Calculated properties

[ωB97M(2) with measured sublimation enthalpies] reaction Mo(acac)3(g) + 3/2 Si2H6(g) → Mo(s) + 3 SiH3OC(CH3)(CHC(CH3)(O))(g), acac: acetylacetonate (remark: the same calculation in ωB97M-V missed its lab check): ΔH_rxn(298 K) = -0.65 eV